## Co3S4 (space group Fd-3m)
r2SCAN meta-GGA results
minimum Co–S interatomic distance: 2.24 angstrom

## tetragonal Rh4CaP3 (space group P4/mmm)
r2SCAN meta-GGA results
minimum Rh–P interatomic distance: 2.34 angstrom
minimum Ca–P interatomic distance: 3.04 angstrom